Simulation summary

perovskite-phase BaZrO$_{3}$ with 1 yttrium and 1 tantalum co-substituted for zirconium in every 8 formula units, lowest-energy arrangement found, stress-free relaxation, SG P4/m, pseudocubic axes chosen so a ≤ b ≤ c, single domain at 0 K with strain fixed by GGA-PBEsol (remark: the same calculation in r2SCAN+rVV10 missed its lab check; its force constants are noisier than usual) => mean static permittivity 70.1, static permittivity along a 80.8, static permittivity along b 80.8, static permittivity along c 48.7
amorphous Ga-Zn mixed oxide with a molar Ga-to-Zn ratio of 2:1, O atom (bonded to 2 Ga and 1 Zn at 1.80 to 2.01 Å), defect-free quenched configuration #3 by r²SCAN (remark: such values missed their lab check; a learned potential made the glass) => quadrupole coupling C_Q of ¹⁷O 4.59 MHz, field-gradient asymmetry η 0.64